| Compound | Space group | Case | Functional | Remark | Result |
|---|---|---|---|---|---|
| clean Mo(110) | - | ordered monolayer of the carboxylic acid C5H10O2 (R-COOH → RCOO* + ½ H2, R = butyl), packing density 3.58 molecules/nm², 1 per supercell | r2SCAN+rVV10 on rev-vdW-DF2 geometries | this kind of calculation missed its lab check; such changes were mostly too negative; a carboxylate has bent over, and binds through its carbon too | change in work function on coating -1.00 eV |
| ligand-exchange equilibrium [Ti(OH)₄(H₂O)₂] + CH₂O₂ ⇌ [TiO(CHO₂)(OH)(H₂O)₃] + H₂O in water | - | ligand, in any protonation state: formate | ωB97M-V/SMD//B3LYP-D4 with no outer waters | not checked against measurements, and ωB97M-V/SMD's mean absolute error on binding constants is 8.1 log units | log10 of the equilibrium constant at 25 °C 3.2; standard Gibbs energy of reaction at 25 °C -18.5 kJ/mol |
| intact In–O bond near the amorphous Al₂O₃/amorphous InGaZnO₄ interface | - | 3.3 Å into the amorphous InGaZnO4 from interface 2, total charge 0, reaction: In-O + H2O → In-OH + H-O | HSE06 hybrid DFT | one path at one site in one model; may include a change elsewhere in the stack; not checked against measurements | forward barrier 0.51 eV |
| diamond cubic Si | Fd-3m | B on Si's site next to Te on Si's site, charge +1, C3v symmetry, local vibrational mode: the only one, 2-fold degenerate | r2SCAN meta-GGA | - | isotope shift of the harmonic wavenumber (¹⁰B in place of ¹¹B at the defect's B) 24.9 cm-1 |
| non-crystalline Al₂O₃ carrying 7.2 OH per nm² of surface | - | Cl atom (bonded to Si; Cl-Si 2.18 Å; one of 2 alike) of intact adsorbed SiCl4, surface coverage 0.90 nm⁻² | r2SCAN on r2SCAN+rVV10 geometries | one small patch, and a learned potential made the glass; the surface is metastable, as it has a lower form; a bond of the surface opens | Bader charge of Cl (ground state) -0.75 e; Bader charge of Cl (with the core hole, counting its charge) 0.03 e; adsorbate's gain of Bader electrons with the core hole (which overstates the charge transfer) 0.10; range of the initial-state Cl 2p3/2 shifts over the like atoms (highest less lowest) 0.19 eV |
| the aqueous equilibrium [Ru(H2O)6]³⁺ + C4H4O4²⁻ ⇌ [Ru(C4H5O4)(OH)(H2O)4]⁺ + H2O | - | ligand, in any protonation state: succinate | LC-ωPBE-D3(BJ)/SMD//B3LYP-D4 with no outer waters | the same calculation in ωB97M-V/SMD missed its lab check; the method's mean absolute error on like measurements is 8.8 log units | log10 of the binding constant at 25 °C 26.2 |
| an N vacancy near the interface of Si3N4 on Si(001) | - | 3.2 Å into the amorphous Si3N4 from interface 1, at a site bonded to 3 Si, Fermi level at the VBM of Si, against N2 molecules | r2SCAN meta-GGA | one site in one model; not checked against measurements | formation energy (charge +1) 2.80 eV; formation energy (charge 0) 3.15 eV |
| amorphous phase of In-Ga-Zn-O with 2:1:2 cation stoichiometry | - | Zn atom (bonded to 5 O at 1.93 to 2.23 Å), defect-free, melt-quenched sample 3 | r2SCAN with semicore states | such values missed their lab check; a learned potential made the glass | quadrupole coupling C_Q of ⁶⁷Zn 36.5 MHz |
| substrate-free Hf₀.₅Zr₀.₅O₂ film with a thickness of 8 cation layers, cut parallel to the (101) plane of the polar Pca21 crystal | - | polar axis [001], Hf planes alternating with Zr planes, adsorbed Cl⁻ (positive face) and H⁺ (negative face), each at a coverage of 1 per 37 Å² | HSE06 on r2SCAN+rVV10 geometries | not checked against measurements; sensitive to the arrangement of H; the k-mesh can miss a band edge | ionisation energy (polarization's positive face) 7.99 eV; ionisation energy (polarization's negative face) 6.53 eV; electron affinity (polarization's positive face) 2.85 eV; electron affinity (polarization's negative face) 1.38 eV; calculated band gap (counting any surface states) 5.2 eV |
| gas-phase reaction WH2Cp2 → WCp2 + H2 | - | - | r2SCAN+rVV10//PBE0-D3(BJ) | not checked against measurements | reaction enthalpy at 298 K 176.0 kJ/mol |
| polar orthorhombic (Pca21) ZrO₂ with Y on 6.25% of the cation sites and compensating vacancies on 1.56% of the O sites | - | one Zr₃₀Y₂O₆₃ quasi-random supercell as a single-domain (111) film, equibiaxial strain of +2%, Voigt axes set with 1 on the long axis and 3 on the polarization vector counted from the fluorite structure | r2SCAN+rVV10 | not checked against measurements | elastic constant C11 287 GPa; elastic constant C22 359 GPa; elastic constant C33 361 GPa; elastic constant C23 111 GPa; elastic constant C13 80 GPa; elastic constant C12 104 GPa |
| the reaction SiBr* → Br* + Si* on Si-terminated TaSi2(10-12) | - | - | rev-vdW-DF2 | not checked against measurements | reaction energy (each species adsorbed separately) -0.17 eV |
| am-In₂O₃ | - | O atom (bonded to 4 In; 3.96 Å from the defect) at interstitial H (charge -1; as H on metal; nearest metals In at 1.9 Å, In at 1.9 Å, In at 2.7 Å, In at 2.7 Å and In at 3.4 Å) | r2SCAN meta-GGA | such values missed their lab check; a learned potential made the glass; usually not the lowest form at this charge; includes a lasting rearrangement of the glass | quadrupole coupling C_Q of ¹⁷O -2.20 MHz; field-gradient asymmetry η 0.48 |
| dissociative ionization of gas-phase B(CF₃)Cl₂ by electron impact to give B(CF₃)Cl⁺ + Cl + 2e⁻ | - | - | CCSD(T)//ωB97X-D3(BJ) | not checked against measurements | thermochemical threshold energy at 0 K 13.38 eV |
| the reaction Rh(acac)(CO)2* + H* → Rh(CO)2* + Hacac* on Rh(111) precovered with 5.1 H per nm² | - | 1.57 nm² cell, Hacac: acetylacetone (enol), acac: acetylacetonate | rev-vdW-DF2 | the barrier may be too low, as DFT didn't follow the whole path; DFT didn't follow the whole path | Rh-O distance in the transition state (breaking bond) 3.19 Å; O-H distance in the transition state (forming bond) 0.98 Å; magnitude of the transition state's imaginary frequency (rigid slab) 41 cm-1; net Bader charge on the adsorbate in the transition state -0.50 e; zero-point correction to the forward barrier 0.08 eV |
| t-HfO₂ (space group P42/nmc) co-doped with 3.12% La and 3.12% Sc on cation sites plus 1.56% compensating V_O per O site | - | no applied stress, one SQS realization with cell contents Hf₃₀LaScO₆₃ | DFT (PBEsol) | the same calculation in r2SCAN+rVV10 missed its lab check; the tetragonal cell is distorted, and is tetragonal only on average | energy relative to the polar Pca21 phase 29.0 meV per formula unit |
| low-density a-InGaZnO₄ (ρ = 5.24 g/cm³) | - | Zn atom (neighbours O at 1.98, 2.04, 2.09 and 2.14 Å; nearest metal Zn at 2.90 Å; 1.67 Å from the defect) at an O vacancy (charge +2; the missing O was bonded to 2 Ga and 1 Zn; nearest metals Zn at 1.7 Å, Ga at 2.6 Å, Ga at 2.8 Å, Ga at 3.6 Å and Ga at 3.7 Å) | HSE06 on r2SCAN geometries | such values missed their lab check; a learned potential made the glass; includes a lasting rearrangement of the glass; the sign means little, as η is near 1 | quadrupole coupling C_Q of ⁶⁷Zn -13.7 MHz; field-gradient asymmetry η 0.95 |
| cleavage of adsorbed CH₃CH₂CHC into adsorbed CH₃CHCHC and one H adatom on the Si-terminated (021) face of TiSi₂ in the C49 structure (lattice constants ordered a < c < b) | - | - | RPBE//rev-vdW-DF2 | - | activation barrier from the adsorbed reactant 0.94 eV |
| sinoite (Si₂N₂O) | - | vacancy–vacancy defect pair (Va_Si–Va_N), charge +1, spin 1, about C1 symmetry, nucleus: O with 2 Si at 1.62 to 1.63 Å, 2.62 Å from the atom with the most spin | DD-PBE0 on HSE06 geometries | - | isotropic ¹⁷O hyperfine coupling a -3.82 MHz; axial ¹⁷O hyperfine coupling b (A∥ = a + 2b) -3.55 MHz; quadrupole coupling eQVzz/h of ¹⁷O -5.32 MHz; net spin on the atom (in its Voronoi cell) 0.037 electrons |
| the (1 1 -2 10)[1-100] symmetric tilt grain boundary in hcp Ru | - | - | LAK + Landauer transport | the same calculation in r2SCAN missed its lab check | specific resistance 0.765 fΩ m²; mean electron reflection probability 57.2 %; Landauer conductance per area 0.7472 ×10¹⁵ S/m² |
| zinc-blende SiGe | F-43m | interstitial F next to interstitial O, an ordered alloy, charge -1, Cs symmetry, local vibrational mode: the 3rd highest of 7 found about its light atoms, mainly a stretch of Si-F | HSE06 at r2SCAN's lattice | the defect has a further local mode, which wasn't calculated | harmonic wavenumber (64-site cell, one k-point) 464 cm-1 |
| fluorine substituting for oxygen in amorphous indium gallium oxide with In:Ga = 2:1 | - | at an O site with original bond lengths of 1.92 and 1.94 Å (Ga–O) and 2.06 Å (In–O) | HSE06 hybrid DFT | a learned potential made the glass; not checked against measurements; one site in one model; includes a lasting rearrangement of the glass | reaction energy of filling the O vacancy (negative if favourable) (from ½F2, charge 0 when empty and +1 when filled, Fermi level at the conduction band minimum) -4.47 eV; reaction energy of filling the O vacancy (negative if favourable) (from ½F2, charge +2 when empty and +1 when filled, Fermi level at the conduction band minimum) -3.49 eV |
| amorphous Si₃N₄ with 4.3 NH₂ and 4.3 NH per 100 Å² of surface | - | reaction [C4H11N]* + HfCl4 → [C4H11N]·HfCl4 at a full inhibitor layer of butylamine (bound by BuNH2 → C4H11N*; 1.7 per nm²), less one molecule per cell,, supercell area of 1.16 nm² | HSE06-D3(BJ)//r2SCAN+rVV10 | not checked against measurements; its edge-sharing tetrahedra may be unusually reactive; one patch of a glass that a learned potential made; the reference layer relaxed to a lower form; the slab has a lower form | transition-state energy (relative to the separated reactants) -0.58 eV; activation barrier (from the adsorbed state) 2.36 eV; reaction energy (from the separated reactants to the adsorbed products) -0.72 eV; reaction energy (from the separated reactants to the separated products) 0.79 eV |
| substrate-free ZrO₂ film with a thickness of 6 cation layers, cut parallel to the (001) plane of the polar Pca21 crystal | - | polar direction c, N-for-O substitution on the positive side and F-for-O on the negative side, each at 1 per 27 Å² | r2SCAN+rVV10 | not checked against measurements | mean cation Bader charge in cation layer 1 (counted from the polarization's positive face) 2.52 e; mean cation Bader charge in cation layer 2 (counted from the polarization's positive face) 2.60 e; mean cation Bader charge in cation layer 3 (counted from the polarization's positive face) 2.67 e; mean cation Bader charge in cation layer 4 (counted from the polarization's positive face) 2.68 e; mean cation Bader charge in cation layer 5 (counted from the polarization's positive face) 2.68 e; mean cation Bader charge in cation layer 6 (counted from the polarization's positive face) 2.65 e |
| the aqueous equilibrium [Sc(H2O)7]³⁺ ⇌ [Sc(OH)(H2O)5]²⁺ + H2O + H⁺ | - | - | ωB97M-V/SMD//B3LYP-D4 with 12 explicit outer waters | this method missed its lab check; the method's mean absolute error on like measurements is 1.6 log units | pKa at 25 °C 2.4; standard Gibbs energy of reaction at 25 °C 13.5 kJ/mol |
| Yb-doped layered hexagonal GaN (16.7% of cation sites, layers held flat) | - | no applied stress, one SQS realization with cell contents Ga₄₀Yb₈N₄₈ | HSE06 on r2SCAN+rVV10 geometries | not checked against measurements; 4f levels left out | highest filled level relative to the wurtzite phase's (aligned at the anions) 0.73 eV; lowest empty level relative to the wurtzite phase's (aligned at the anions) -0.10 eV |
| gas-phase dissociative ionization e⁻ + Ge(allyl)Cl3 → Ge(allyl)Cl2 + Cl⁺ + 2 e⁻ | - | - | PBE0-D3(BJ)//ωB97X-D3(BJ) | not checked against measurements | thermochemical threshold energy at 0 K 16.86 eV |
| regular Zn–O bond near the a-SiO₂/a-InGaZnO₄ interface (model 2) | - | 0.1 Å into the amorphous SiO2 from interface 1, total charge 0, reaction: Zn-O + HF → Zn-F + H-O | r2SCAN + transition-state theory with a kT/h prefactor | one path at one site in one model; may include a change elsewhere in the stack; not checked against measurements | log10 of the zero-point-corrected forward rate per second (at 125 °C) 7.5; log10 of the zero-point-corrected forward rate per second (at 400 °C) 9.9; log10 of the zero-point-corrected reverse rate per second (at 125 °C) 1.1; log10 of the zero-point-corrected reverse rate per second (at 400 °C) 6.1 |
| Mo((CH3)3CN)(NH2) adsorbed on Mo/N-terminated β-Mo2N(001) | - | - | r2SCAN+rVV10//rev-vdW-DF2 | the same calculation in rev-vdW-DF2 missed its lab check; the program warned about an electronic state | formation energy (against Mo(s), CH4(g), NH3(g) and H2(g)) 1.08 eV |
| Pca2₁ HfO₂ with Al on 6.25% and Nb on 6.25% of the cation sites | - | one Hf₂₈Al₂Nb₂O₆₄ quasi-random supercell as a single-domain (001) film, equibiaxial strain of 0%, Voigt axes set with 1 on the long axis and 3 on the polarization vector counted from the fluorite structure | r2SCAN+rVV10 | not checked against measurements | elastic constant C11 348 GPa; elastic constant C22 402 GPa; elastic constant C33 404 GPa; elastic constant C23 133 GPa; elastic constant C13 100 GPa; elastic constant C12 130 GPa |
| M-phase (P21/c) HfO₂ (111) film with 5 layers of metal ions and vacuum on both sides | - | 4 × (O → 2 F) per face per cell, cell area 49 Å² | one-shot HSE06 on r2SCAN+rVV10 orbitals and geometries | not checked against measurements; the k-mesh can miss a band edge | electron affinity (from the bulk band edge, mean of both faces) 4.95 eV |
| amorphous phase of In-Ga-Zn-O with 1:3:2 cation stoichiometry | - | Ga atom (neighbours O at 1.82, 1.84, 1.84 and 1.86 Å; nearest metal Zn at 2.99 Å; 4.45 Å from the defect) at an O vacancy (charge +1; the missing O was bonded to 2 Ga and 2 Zn; nearest metals Zn at 1.4 Å, Ga at 1.8 Å, Zn at 2.3 Å, Ga at 2.3 Å and Ga at 3.4 Å) | HSE06 on r2SCAN geometries | not checked against measurements; a learned potential made the glass; this method's Ga and In couplings were 30 to 70% too small in two measured radicals; the isotropic part lacks core polarization; this form is never the stable one in HSE06 | isotropic ⁶⁹Ga hyperfine coupling 45.4 MHz; principal ⁶⁹Ga hyperfine value (smallest in size) 43.1 MHz; principal ⁶⁹Ga hyperfine value (middle in size) 43.5 MHz; principal ⁶⁹Ga hyperfine value (largest in size) 49.6 MHz |